With DFT-PBEsol, we obtain for PdC2O4 (No. 14) (lattice parameters set to NiC2O4 values) an electronic DOS in a window of about ±0.4 eV centered on the Fermi energy of 0.278 states/eV per atom. Calculations on TaMnPtRh (No. 119) with TM yield an electronic DOS in a window of about ±0.4 eV centered on the Fermi energy of 0.691 states/eV per atom and a largest single-site spin moment (m_max) of 2.942 Bohr magnetons. Calculations on Y8Se3 (R-3m) with r²SCAN+rVV10 yield an electronic DOS in a window of about ±0.4 eV centered on the Fermi energy of 1.010 states/eV per atom. With DFT (LDA), we obtain for SnSi6C3Ge4 (Cm) (+1.5% uniaxial strain along [100]) an electronic DOS in a window of about ±0.4 eV centered on the Fermi energy of 0.190 states/eV per atom. With DFT-HSE06, we obtain for Y2Co6Al3B (No. 187) an electronic DOS in a window of about ±0.4 eV centered on the Fermi energy of 0.305 states/eV per atom, a spin polarisation near the Fermi level of 46.02 % and a largest single-site spin moment (m_max) of 1.796 Bohr magnetons. Calculations on Nb3VO6 (No. 182) with DFT-r2SCAN (remark: doubtful: the average over energy may be far from the value at the Fermi level itself, and can even change the other way) yield an electronic DOS in a window of about ±0.4 eV centered on the Fermi energy of 0.064 states/eV per atom. Calculations on Ti2PtAl3 (No. 194) with DFT-HSE06 yield an electronic DOS in a window of about ±0.4 eV centered on the Fermi energy of 0.329 states/eV per atom, a spin polarisation near the Fermi level of -9.90 % and a largest single-site spin moment (m_max) of 0.857 Bohr magnetons. Calculations on GdSn3 (No. 123) with MS0 yield an electronic DOS in a window of about ±0.4 eV centered on the Fermi energy of 0.502 states/eV per atom and a largest single-site spin moment (m_max) of 6.921 Bohr magnetons. Calculations on TaV3Cu2 (No. 2) with DFT-r2SCAN yield an electronic DOS in a window of about ±0.4 eV centered on the Fermi energy of 0.852 states/eV per atom and a ΔE relative to the Amm2 configuration of 2.927 meV atom⁻¹. With DFT-r2SCAN, we obtain for AgFe2GaTe4 (No. 39) (remark: not the ground state) an electronic DOS in a window of about ±0.4 eV centered on the Fermi energy of 0.442 states/eV per atom, a spin polarisation near the Fermi level of -54.82 % and a largest single-site spin moment (m_max) of 3.296 Bohr magnetons. Calculations on Ba5SrLa2Cd8 (No. 139) with HSE12 yield an electronic DOS in a window of about ±0.4 eV centered on the Fermi energy of 0.701 states/eV per atom. With DFT-r2SCAN, we obtain for NbFe6Ge4Si2 (No. 191) (remark: doubtful: this method may have relaxed the cell to another structure than the given one) an electronic DOS in a window of about ±0.4 eV centered on the Fermi energy of 0.555 states/eV per atom and a largest single-site spin moment (m_max) of 2.359 Bohr magnetons. Calculations on FeCoRuGe (No. 156) (P3m1 site ordering, fraction of unlike pairs = 33%) with N12 yield an electronic DOS in a window of about ±0.4 eV centered on the Fermi energy of 1.006 states/eV per atom, a spin polarisation near the Fermi level of -38.42 % and a largest single-site spin moment (m_max) of 2.757 Bohr magnetons. Calculations on Zr4S2Se5Te (P3m1) with DFT (LDA) yield an electronic DOS in a window of about ±0.4 eV centered on the Fermi energy of 0.215 states/eV per atom. With PBEsol+SOC, we obtain for PtNi4 (I4/mmm) (spins ferromagnetic) an electronic DOS in a window of about ±0.4 eV centered on the Fermi energy of 1.571 states/eV per atom, a largest single-site spin moment (m_max) of 0.652 Bohr magnetons and a maximum magnitude of the site-projected orbital moment of 0.060 Bohr magnetons. With r²SCAN+D3(BJ), we obtain for Sn2Ta2SSe7 (P3m1) an electronic DOS in a window of about ±0.4 eV centered on the Fermi energy of 0.328 states/eV per atom. With DFT-PBEsol, we obtain for Mg2CdGe4O7 (R3m) an electronic DOS in a window of about ±0.4 eV centered on the Fermi energy of 0.222 states/eV per atom. With optB88-vdW, we obtain for TaW3S8 (Imm2) (at 3 GPa) an electronic DOS in a window of about ±0.4 eV centered on the Fermi energy of 0.247 states/eV per atom. With optB88-vdW, we obtain for YTiNi (No. 62) (lattice parameters set to ScTiNi values) an electronic DOS in a window of about ±0.4 eV centered on the Fermi energy of 0.911 states/eV per atom. Calculations on PtNi2Al3 (No. 123) with LAK yield an electronic DOS in a window of about ±0.4 eV centered on the Fermi energy of 0.399 states/eV per atom. With DFT-PBEsol, we obtain for HfRhP (No. 62) (biaxially strained by +3% in the (001) plane) (remark: doubtful) an electronic DOS in a window of about ±0.4 eV centered on the Fermi energy of 0.249 states/eV per atom. With DFT-HSE06, we obtain for HfTi2PdNi3P4 (No. 6) (biaxially strained by +2% in the (001) plane) an electronic DOS in a window of about ±0.4 eV centered on the Fermi energy of 0.180 states/eV per atom, an energy difference ΔE with respect to the unstrained lattice of 10.13 meV atom⁻¹ and an avg. in-plane stress (+ = tension) of 5.604 GPa. Calculations on Nb4Mo2Si3Ge (No. 38) with rev-vdW-DF2 yield an electronic DOS in a window of about ±0.4 eV centered on the Fermi energy of 0.637 states/eV per atom. Calculations on TiPt4Te10 (C2/m) (at 3 GPa) with rev-vdW-DF2 yield an electronic DOS in a window of about ±0.4 eV centered on the Fermi energy of 0.474 states/eV per atom. Calculations on Ta7Cu6 (No. 166) with N12 yield an electronic DOS in a window of about ±0.4 eV centered on the Fermi energy of 0.791 states/eV per atom. With DFT (LDA), we obtain for BeAu2GeSe4 (No. 40) an electronic DOS in a window of about ±0.4 eV centered on the Fermi energy of 0.402 states/eV per atom. With SOGGA11, we obtain for V2Nb2S5Se3 (No. 6) (ferromagnetically ordered) an electronic DOS in a window of about ±0.4 eV centered on the Fermi energy of 0.618 states/eV per atom, a spin polarisation near the Fermi level of 4.22 % and a largest single-site spin moment (m_max) of 0.473 Bohr magnetons. Calculations on HfNbSnS6 (No. 149) with DFT (LDA) yield an electronic DOS in a window of about ±0.4 eV centered on the Fermi energy of 0.248 states/eV per atom. With DFT-PBEsol, we obtain for MgVF6 (No. 139) an electronic DOS in a window of about ±0.4 eV centered on the Fermi energy of 0.506 states/eV per atom, a spin polarisation near the Fermi level of 99.79 % and a largest single-site spin moment (m_max) of 0.963 Bohr magnetons. With vdW-DF-C09, we obtain for VSe2 (P-3m1) (spins alternating (10-10) planes) an electronic DOS in a window of about ±0.4 eV centered on the Fermi energy of 0.689 states/eV per atom and a largest single-site spin moment (m_max) of 0.001 Bohr magnetons. With vdW-DF-cx, we obtain for Au8AgSn2 (C2/m) an electronic DOS in a window of about ±0.4 eV centered on the Fermi energy of 0.291 states/eV per atom. With r²SCAN+D3(BJ), we obtain for TaMo3S7Se (No. 8) an electronic DOS in a window of about ±0.4 eV centered on the Fermi energy of 0.258 states/eV per atom.